DFT results

Calculations on a neutral Ni atom interacting with a neutral Nb atom in vacuum (lowest-lying state found, unrestricted orbitals) with scalar-relativistic r²SCAN yield a number of unpaired electrons (nα − nβ) at r = 1.2 Å of 3, a number of unpaired electrons (nα − nβ) at r = 1.3 Å of 3, a number of unpaired electrons (nα − nβ) at r = 1.4 Å of 3, a number of unpaired electrons (nα − nβ) at r = 1.5 Å of 3, a number of unpaired electrons (nα − nβ) at r = 1.6 Å of 3 and a number of unpaired electrons (nα − nβ) at r = 1.8 Å of 3.
With r²SCAN-D4//ωB97X-D3(BJ), we obtain for the gas-phase ion-pair formation e⁻ + AuMe(PMe3) → AuMe⁻ + PMe3⁺ + e⁻ (remark: not checked against measurements) a reaction threshold energy from thermochemistry at 0 K of 8.93 eV.
With rev-vdW-DF2//r²SCAN+rVV10, we obtain for the reaction Sn(CH3)3* + F* → Sn vacancy + SnF(CH3)3(g) at a top Sn atom (originally bonded to 6 F) on SnF4(001) (1.65 nm² cell) (remark: not checked against measurements; a state may be metastable) an etch product desorption energy of 2.13 eV.
Calculations on atomic Sc adsorbed on Al/Sc-terminated Al3Sc(111) precovered with 13.8 Al per nm² (cell cross-section 1.16 nm^2) with r²SCAN+rVV10//rev-vdW-DF2 (remark: the same calculation in rev-vdW-DF2 missed its lab check on clean surfaces) yield a ΔE_form vs. Sc(s) of 0.80 eV and an E_ads − E_ads(clean surface), positive if weaker of 0.40 eV.